WMoSe2S2 [P-6m2], Nb on W's site, in the growth that favours it most by r2SCAN+rVV10 with HSE06 band edges => formation energy ΔE<sub>f</sub> with the Fermi level at the center of the bandgap -0.50 eV
Cd1 Cu2 S1 Se3 Sn1 [Cm, #8], Mg replacing Cu, in the growth regime where the defect forms most readily by r2SCAN with HSE06 band edges => formation energy ΔE<sub>f</sub> with the Fermi level at the center of the bandgap 0.40 eV